Calculated properties

r2SCAN-D4//ωB97X-D3(BJ) gives the gas-phase dissociative electron attachment e⁻ + MnOCl2 → MnCl2⁻ + O (remark: not checked against measurements) a thermochemical threshold E_th(0 K) of 1.96 eV.
ωB97X-D3(BJ) predicts that gaseous SiPhCl3 (name: trichloro(phenyl)silane) has a Si–C interatomic distance (central atom to ligand) of 1.841 Å, a Si–Cl interatomic distance (central atom to ligand) of 2.035 Å, a C-Si-Cl bond angle of 111 deg, a θ_min(Cl–Si–Cl) of 108 deg and a ∠(Cl–Si–Cl)_max of 109 deg.
HISS gives N on O's site in amorphous InGaZnO4 of low density (5.24 g/cm³) (at an O site originally bonded to Ga at 1.84 Å, Ga at 1.84 Å, Zn at 2.04 Å) (remark: a learned potential made the glass; not checked against measurements, and a related check on crystals missed; one site in one model) an O vacancy filling energy relative to ½N2 (q = 0 empty, q = -1 filled, E_F at the CBM, negative if exothermic) of -0.02 eV and an O vacancy filling energy relative to ½N2 (q = +2 empty, q = -1 filled, E_F at the CBM, negative if exothermic) of -1.49 eV.
r2SCAN+rVV10 predicts that the reaction Si-H + HCl → Si-Cl + H2 of one molecule with one Si-H bond in amorphous Si36N22C28H54 (SiCN:H, [H] = 39 at.%) (single typical site, bond length 1.49 Å, target Si coordination: 1 H, 2 N, 1 C, leaving H coordination: 1 Si) (remark: barely checked against measurements; the glass is a bond-switching model; probably about 0.2 eV too low, to judge by coupled cluster on molecules) has a transition-state energy relative to the gas-phase molecule and pristine glass of 1.29 eV and a transition-state energy above the molecule's lowest state beside the bond of 1.59 eV.